r²SCAN with HSE06 band edges predicts that Nb substituting for Zr in monoclinic Pb₃ZrTi₂O₉ (space group #8) has a number of unpaired electrons (q = +1) of 0.00 and a number of unpaired electrons (q = 0) of 1.